First-principles data

Formula & Case & Theory & Remark & Result \\
\hline
N atom in an interstitial site of the asymmetric 70° (10 -6 -4 1)/(8 -6 -2 -9) GB in hcp Ru & site 118 of 130, sorted from most to least stable with an ML potential, 0.99 solute atoms nm⁻² & LAK + Landauer transport & the same calculation in r2SCAN missed its lab check on pure metals' clean boundaries & ΔRA relative to the clean boundary 0.073 fΩ m²; area-specific resistance 0.838 fΩ m²; average probability that an electron coming from the (10 -6 -4 1) grain is reflected 54.2 %; average probability that an electron coming from the (8 -6 -2 -9) grain is reflected 59.7 %; area-normalized Landauer conductance 0.6800 ×10¹⁵ S/m² \\
P at the Σ7(321)[-111] symmetric tilt GB in bcc Mo & replacing Mo, 2.69 solute atoms per nm² & PBEsol + Landauer transport & the same calculation in r2SCAN missed its lab check on pure metals' clean boundaries; the solute changed the boundary's structure; may not be converged & ΔRA relative to the clean boundary 0.24 fΩ m²; area-specific resistance 0.978 fΩ m²; average reflection probability R 54.7 %; area-normalized Landauer conductance 0.5587 ×10¹⁵ S/m² \\
Al at the Σ11 (113)[1-10] symmetric tilt grain boundary in fcc Cu & substituting for Cu, 4.72 solute atoms per nm² & r2SCAN + Landauer transport & this method missed its lab check on pure metals' clean boundaries; may not be converged & ΔRA relative to the clean boundary 0.1 fΩ m²; area-specific resistance 0.165 fΩ m²; average reflection probability R 15.8 %; area-normalized Landauer conductance 0.9551 ×10¹⁵ S/m² \\
interstitial C at the asymmetric 52.2° grain boundary (3 -4 0)/(2 -11 10) (Σ75) in CsCl-type RuAl & site ranked 16 of 125 from the most stable by a learned potential, 0.75 solute atoms per nm² & LAK + Landauer transport & the same calculation in r2SCAN missed its lab check on pure metals' clean boundaries & ΔRA relative to the clean boundary 0.186 fΩ m²; area-specific resistance 1.60 fΩ m²; average probability that an electron coming from the (3 -4 0) grain is reflected 68.4 %; average probability that an electron coming from the (2 -11 10) grain is reflected 68.5 %; area-normalized Landauer conductance 0.4279 ×10¹⁵ S/m² \\